First-principles data

GaInNa₂Se₄ in I4̄ by PBEsol → formation energy -0.8 eV/atom
Nb4Al3 in I4/mmm by PET-OMat-S (machine-learned potential) → formation energy -0.2 eV/atom
CK₂N₂ in C2/m by DD-r2SCANH → theoretical smallest direct gap 6.405 eV
Cl₆CrCs₂Pb in Fm3̄m, spins ferromagnetic by rMS-RPBEl → magnetic moment 0.4 μB/atom
CdPb₃SSe₃ in Imm2, +2% uniaxial strain along [100], other dimensions held by rVV10 (remark: doubtful) → electron effective mass 0.23 m_e
CaV2Se4 in Pnma by PBEsol → formation energy -1.0 eV/atom
Cd₂HgMgS₄ in I4̄2m, +1.6% uniaxial strain along [100], other dimensions held by HSE06 → mean distance to the nearest neighbour 2.504 Å, shortest distance from Mg to its first shell of neighbours 2.465 Å, longest distance from Mg to its first shell of neighbours 2.465 Å
Ga₂ScSe₆Y₃ in Cm, +1.6% biaxial strain in the (100) plane by r2SCAN → volume 25 Å³/atom